Cu1 O1 Sc1 Te1 (Pmm2)
functional: PBE
remark: doubtful
shear modulus (Hill average): 35.76 GPa
Young's modulus (Hill average): 92.40 GPa
Poisson's ratio (Hill average): 0.292
longitudinal speed of sound in a polycrystal: 4.660 km/s
transverse speed of sound in a polycrystal: 2.526 km/s
elastic Debye temperature: 316.3 K

Al1 La2 O6 Sc1 (R$\bar{3}$)
functional: SevenNet-l3i5 (machine-learned potential)
formation energy: -3.4 eV/atom